Simulation summary

When monoclinic Cl2 Hg1 O2 Pb2(010) (space group #12) (5.8 Å thick layer) is calculated with HSE06, the IP is 6.44 eV.
We ran r2SCAN+rVV10 on a Nb substitutional on W (NbW) in B2 WMo (x_Nb = 25%) and found that its density of states within about 0.4 eV of the Fermi energy is 0.470 states/eV per atom.
We ran GGA-PBEsol on trigonal C2 Hf2 N1 Ta1(11-20) (space group #156) (9.6 Å thick layer) and found that its density of states within about 0.2 eV of the Fermi energy is 0.351 states/eV per atom.
When monoclinic Ge2 Se1 Sn1 Te2 (space group #8) is calculated with HSE03, the calculated Eg is 0.36 eV.
When monoclinic Mg3 S1 Se2 Sn1 Te1 (space group #8) is calculated with OFR2 (remark: doubtful: it includes the strain energy of another functional's geometry), the E_mix (ref. Mg3SnSSe3 and Mg3SnSTe3, both Cm) is 13.19 meV atom⁻¹.
When hexagonal Al1 Co5(10-10) (space group #189) (3.7 Å thick layer) is calculated with GGA-PBEsol, the work function is 4.56 eV.
When monoclinic As1 Na2 Tl1(010) (space group #11) (6.8 Å thick layer) is calculated with optPBE-vdW (remark: doubtful: it includes the strain energy of another functional's geometry), the surface energy per unit area is 0.42 J/m^2.
When W substituting for Cr in CrGaAl2 (space group I4/mmm) (1 in 8) is calculated with r2SCAN+rVV10, the density of states within about 0.4 eV of the Fermi energy is 0.279 states/eV per atom, the spin polarization near the Fermi level is -11.42 %, the M_tot per cell is 1.034 μ_B and the maximum spin magnetic moment on a single atom is 2.877 μ_B.
We ran HSE06 on a neutral Ti-on-Zr antisite defect (TiZr) in trigonal N4 Nb2 Ti1 Zr1 (space group #156) (32-atom simulation cell, with respect to the elemental phases) (remark: doubtful: it includes the strain energy of another functional's geometry) and found that its defect formation enthalpy ΔHf is 0.10 eV.
We ran HSE06 on monoclinic Pb2 Se1 Te1(110) (space group #10) (3.8 Å thick layer) and found that its EA is 3.61 eV.
We ran HSE12s on the (110) surface of ScAgZn2 (space group Fm-3m) (18.0 Å film) (remark: doubtful: it includes the strain energy of another functional's geometry) and found that its surface energy per unit area is 1.16 J/m^2.
When a neutral vacant Ta site (VTa) (site 3 of 3) in monoclinic C8 Ta5 Zr3 (space group #12) (48 atoms per supercell) is calculated with HSE06, the density of states within about 0.4 eV of the Fermi energy is 0.211 states/eV per atom.
We ran GGA-PBEsol on orthorhombic As1 Ge1 Y2(001) (space group #63) (7.9 Å thick layer) and found that its density of states within about 0.2 eV of the Fermi energy is 0.595 states/eV per atom.
When orthorhombic Mn1 Pd2 Pt2 Zn3 (space group #47) is calculated with LDA (remark: doubtful: it includes the strain energy of another functional's geometry), the E_mix (ref. MnPd4Zn3 and MnPt4Zn3, both Pmmm) is -3.103 meV atom⁻¹.
We ran r²SCAN on hexagonal CmCl3(10-10) (space group #176) (12.7 Å thick layer) and found that its magnetization M is 1.75 Bohr magnetons per atom.
We ran r²SCAN on TiSi2-type RuAl2(001) (11.0 Å thick layer) and found that its surface energy per unit area is 2.07 J/m^2.